| Crystal | Space group | Theory | Theoretical VBM–CBM gap [eV] |
|---|---|---|---|
| Na2Sn3GeAs4 | R3m | DFT-HSE06 | 0.0 |